r2SCAN+rVV10//rev-vdW-DF2 run on HF* dissociation into F* and H* on C-covered Mo(110) (11.6 C atoms nm⁻²), cell cross-section 1.12 nm^2 (remark: not checked against measurements; the surface itself rearranges; the layer rearranges into a lower form than its reference; an adsorbed state may be short-lived; the layer has a lower arrangement that the search missed; the search may have missed a lower arrangement of the layer; may include a further rebuilding of the surface) finished: reaction energy (each species adsorbed separately) = -1.90 eV
r²SCAN run on antipolar orthorhombic Pbca HfO2 with a cerium cation fraction of 6.25%, in-plane lattice fixed to the polar phase's (001) plane at 0% biaxial strain, most stable orientation of this phase, one Hf30Ce2O64 special quasirandom structure (remark: not checked against measurements) finished: energy relative to the polar Pca21 film = -9.2 meV per formula unit